{"compound": "Zn₂Nb₃Ti₂", "space_group": "C2/m, No. 12", "method": "DFT (r2SCAN)", "intraband plasma frequency [eV]": 3.53, "root-mean-square Fermi velocity [×10⁵ m/s]": 2.99, "product of resistivity and mean free path [×10⁻¹⁶ Ω m²]": 13.2, "ωp,min [eV]": 2.95, "ωp,max [eV]": 4.26, "resistivity scaling figure of merit ρλ for the best axis [×10⁻¹⁶ Ω m²]": 9.61}
{"compound": "InZnAgZr", "space_group": "Pmmm, No. 47", "method": "DFT (r2SCAN)", "ε2^inter(3 eV)": 12, "ε2^inter(5 eV)": 11}
{"compound": "Cu₄Ba₂Te₄O₁₁Cl₄", "space_group": "P1̄, No. 2", "method": "hybrid DFT (HSE06)", "computed lowest direct bandgap [eV]": 2.50, "computed electronic band gap Eg with SOC included [eV]": 2.45}
{"compound": "PaMn₂K₃Se₆", "space_group": "C2/m, No. 12", "method": "r2SCAN+rVV10", "formation energy per atom [eV/atom]": -1.38}
{"compound": "YMgNi10", "space_group": "Pmmm", "method": "r2SCAN with spin–orbit coupling", "anisotropy constant K [MJ/m³]": 0.52, "magnetic anisotropy energy (MAE) [meV per magnetic atom]": 0.050, "anisotropy field [T]": 3.9, "magnetic hardness parameter": 2.43, "theoretical (BH)_max [kJ/m³]": 22, "μ₀M_spin [T]": 0.33}
{"compound": "ZnCsSbSe₃", "space_group": "P2₁/m, No. 11", "method": "r2SCAN+rVV10", "average Bader charge of Cs [e]": 0.80, "average Bader charge of Zn [e]": 0.78, "average Bader charge of Sb [e]": 1.07, "average Bader charge of Se [e]": -0.88}
{"compound": "CsCoSe₂O₈", "space_group": "P1̄, No. 2", "method": "r2SCAN+U", "magnetization [T]": 0.24}
{"compound": "Ga₁₀NiNd₃", "space_group": "Pmmm, No. 47", "method": "DFT (r2SCAN)", "neodymium 5d density of states at the Fermi energy per eV per neodymium atom": 0.50, "nickel 3d density of states at the Fermi energy per eV per nickel atom": 0.20, "gallium 4s density of states at the Fermi energy per eV per gallium atom": 0.020, "gallium 4p density of states at the Fermi energy per eV per gallium atom": 0.14}